{"formula": "Ti(CH2)(CH3) adsorbed on N/Ti-terminated TiN(100)", "xc": "rev-vdW-DF2", "remark": "this method missed its lab check", "formation energy w.r.t. Ti(s) + CH₄(g) + H₂(g) [eV]": 1.82}
{"formula": "gas-phase ligand exchange between MoF₆ and Zn(C₂H₅)₂ to form Mo(C₂H₅)F₅ and Zn(C₂H₅)F", "xc": "ωB97X-D3(BJ)", "entropy change of the reaction at 298 K and 1 bar [J/(mol K)]": 12.5, "zero-point vibrational energy contribution to the heat of reaction [kJ/mol]": 4.2}
{"formula": "Mn at the Σ5 (210)[001] symmetric tilt grain boundary in bcc Mo", "case": "most stable site, one solute atom per 0.89 nm²", "xc": "r2SCAN meta-GGA", "solute-to-nearest-Mo distance for the Mn solute [Å]": 2.48, "Bader charge on the Mn solute atom [e]": -0.06, "Hirshfeld-partitioned magnetic moment of solute Mn [μB]": 2.58, "Voronoi volume of the Mn solute [Å^3]": 14.6}
{"formula": "Al adatom on the Al₄Ca(112) surface terminated by Al atoms (bulk space group I4/mmm)", "case": "unreconstructed surface, lowest-energy termination", "xc": "r2SCAN + transition-state theory with r2SCAN vibrations", "remark": "this method missed its lab check on pure metals' adatoms", "log10[Dd (cm²/s)] along [-110] at T = 300 °C": -7.7, "log10 of the mass-transfer surface diffusivity δs·Ds in cm^3/s along [-110] at 100 °C, stoichiometric composition": -26.7, "log10 of the mass-transfer surface diffusivity δs·Ds in cm^3/s along [-110] at 300 °C, stoichiometric composition": -20.6, "log10 of the mass-transfer surface diffusivity δs·Ds in cm^3/s along [-110] at 400 °C, stoichiometric composition": -19.0}
{"formula": "isolated neutral H–Mg atom pair", "case": "lowest-energy spin-unrestricted solution found", "xc": "scalar-relativistic r2SCAN", "S² expectation value at an internuclear distance of 0.05 Å": 0.76, "S² expectation value at an internuclear distance of 0.07 Å": 0.76, "S² expectation value at an internuclear distance of 0.1 Å": 0.76, "S² expectation value at an internuclear distance of 0.125 Å": 0.76, "S² expectation value at an internuclear distance of 0.15 Å": 0.76, "S² expectation value at an internuclear distance of 0.2 Å": 0.76}
{"formula": "antipolar orthorhombic (Pbca) Hf0.5Zr0.5O2 with Y on 6.25% of the cation sites and compensating vacancies on 1.56% of the O sites", "case": "clamped to the polar phase's (111) plane at -1% biaxial strain, in its own lowest orientation, one quasi-random Hf15Zr15Y2O63 cell", "xc": "HSE06 on r2SCAN+rVV10 geometries", "remark": "not checked against measurements", "E_HOMO − E_HOMO(polar Pca2_1 film), anion-aligned [eV]": -0.10, "lowest unoccupied level relative to that of the polar Pca21 film, aligned at the anions [eV]": 0.00}
{"formula": "breaking of the Ga-As bond in a cluster model of GaAs, GaCl₂(H₂O)-AsH₂, on reaction with HCl in the aqueous phase", "case": "pathway with the new ligand coordinating to the metal first, 3 additional explicit waters, preformed etchant complex at 1 mol/L", "xc": "r2SCAN-D4/SMD//B3LYP-D4", "remark": "this method missed its lab check; in ωB97M-V/SMD it lies below a neighboring minimum, so is no barrier from that side; includes the metal's uptake of water; the metal may hold too few waters", "ΔG‡ for Ga-As bond cleavage via TS3 measured from the separated reactants at 25 °C [kJ/mol]": 4.6}
{"formula": "clean NiAl(110) surface", "case": "C atom (bonded to 3 H and N; C-N 1.44 Å) of intact adsorbed Al(NMe2)3, surface coverage 1.08 nm⁻²", "xc": "RPBE ΔSCF on r2SCAN+rVV10 geometries", "remark": "not checked against measurements; the hole is probably overscreened in this small cell", "core-level C 1s binding-energy shift (relative to C bonded to 3 H and N in gaseous Al(NMe2)3, after adding the adsorbate-free surface's work function) [eV]": -1.30}
{"formula": "interstitial O at the asymmetric 61.9° grain boundary (1 -5 5)/(-7 -1 1) (Σ17) in fluorite CoSi2", "case": "site ranked 1 of 77 from the most stable by a learned potential, 0.99 solute atoms per nm²", "xc": "DFT (PBEsol)", "remark": "not checked against measurements; may depend on the cell's size", "segregation energy (segregated site minus most favorable site in bulk CoSi₂) [eV]": -1.51}
{"formula": "nickel incorporated at one Si lattice site 4.4 Å beneath the Si-terminated (111) surface of TiSi₂ (C54)", "case": "shortest axis a, longest axis c", "xc": "rev-vdW-DF2", "remark": "the clean surface is partly reconstructed", "Ni height above the topmost atoms of the clean surface [Å]": -4.27, "Δr(Ni) relative to the lattice site [Å]": 0.15, "nearest-neighbor Ni–Si distance [Å]": 2.30, "nearest-neighbor Ni–Ti distance [Å]": 2.55, "Ni Bader charge [e]": -0.63, "maximal displacement magnitude among host atoms [Å]": 0.27}
{"formula": "reaction MoO₂F₂(g) + SiH₄(g) → MoO₂(SiH₃)F(g) + HF(g)", "xc": "transition-state theory with Eckart tunneling on PBE0-D3(BJ)//ωB97X-D3(BJ)", "remark": "not checked against measurements", "log10 of the high-pressure-limit rate constant (cm³ molecule⁻¹ s⁻¹) at 100 °C": -33.8, "log10 of the high-pressure-limit rate constant (cm³ molecule⁻¹ s⁻¹) at 200 °C": -29.3, "log10 of the high-pressure-limit rate constant (cm³ molecule⁻¹ s⁻¹) at 300 °C": -26.3, "log10 of the high-pressure-limit rate constant (cm³ molecule⁻¹ s⁻¹) at 400 °C": -24.2}
{"formula": "(-401) twin interface in beta-Ga₂O₃", "xc": "HSE06 hybrid DFT", "remark": "not checked against measurements", "GBE (grain boundary energy) [J m⁻²]": 0.974}
{"formula": "diamond-cubic Ge", "sg": "Fd-3m", "case": "Ag on Ge's site, net spin 2 μB at charge -1 and 1 μB at charge -2", "xc": "HISS", "remark": "the spin is unsure; such values missed their lab check", "vertical emission energy for radiative electron capture at charge state -1 [eV]": 0.28, "vertical optical ionization energy, electron to the conduction band, initial charge state -2 [eV]": 0.49, "vertical luminescence energy for valence-band hole capture, initial defect charge -2 [eV]": 0.58, "E_abs for hole photoemission to the valence band from q = -1 (vertical) [eV]": 0.78}
{"formula": "gas-phase reaction Al(EtCp)Cl2 → AlHCl2 + cyclo[C(CHCH3)CHCHCHCH]", "xc": "ωB97M(2)//PBE0-D3(BJ)", "remark": "the same calculation in ωB97M-V missed its lab check on main-group barriers; a bond opens before this saddle, over an unknown barrier", "Eyring activation enthalpy at 298 K (single step) [kJ/mol]": 196.0}
{"formula": "W(110) clean surface", "case": "reaction WCl4* → WCl3* + Cl* (further dissociation; following WCl5 → WCl4* + Cl*; the grafted W is bonded to four W of the surface), cell cross-section 1.13 nm² parallel to the surface", "xc": "r2SCAN+rVV10", "ZPE correction to Ea [eV]": 0.00}
{"formula": "BO on the Al-terminated (110) surface of Al₃Ti", "xc": "rev-vdW-DF2", "nearest surface Ti distance from adsorbate B [Å]": 2.15, "nearest surface Al distance from adsorbate B [Å]": 2.21, "nearest surface Al distance from adsorbate O [Å]": 1.88, "internal B-O bond length of the adsorbate [Å]": 1.32}